First-principles data

| crystal | symmetry | theory | formation energy [eV per atom] |
|---|---|---|---|
| scheelite LaNbO₄ | - | DFT (r2SCAN) | -3.4 |
| Sr₁₁EuBi₁₂Cu₁₂S₃₆ | Pm | DFT (r2SCAN) | -1.1 |